First-principles data

In experiments on PtI3 (C2/c), the density is 7.414 g/cm³. Within DFT-r2SCAN, PtI3 (platinum triiodide) (space group P321) (remark: doubtful) is found to have a ρ of 6.847 g/cc.
Within DFT-PBEsol, W2Mo3Ni (space group Pmmm) is found to have an average volume per atom of 14.9 Å³/atom.
Within HLE17, SiGe3N4O2 (space group P1) (under biaxial strain of +3% in the (001) plane) is found to have a calculated E_gap of 3.23 eV.
Within GFN1-xTB (tight binding), Pb4SSe2Te (space group C2/m) (under biaxial strain of +1.5% in the (001) plane) is found to have an average volume per atom of 26.3 Å³/atom.